Calculated properties

Zr$_3$PdNiCuAl$_3$ (space group P$\bar{6}$) | EAM (force field) (remark: doubtful: it relaxed to a cell whose proportions differ from the given one's by over 8%) | isotropic shear modulus μ (Hill approximation): 21.37 GPa | VRH Young's modulus: 60.48 GPa | stiffness matrix element C11: 134.5 GPa | stiffness matrix element C12: 101.9 GPa | stiffness matrix element C13: 115.2 GPa | stiffness matrix element C33: 137.7 GPa
MnAu$_2$Ga (space group Fm$\bar{3}$m) | MACE-MPA-0 (machine-learned potential) | isotropic shear modulus μ (Hill approximation): 15.88 GPa | VRH Young's modulus: 45.59 GPa | stiffness matrix element C11: 122.0 GPa | stiffness matrix element C12: 115.6 GPa | stiffness matrix element C44: 38.99 GPa | Hill-averaged Poisson ratio: 0.435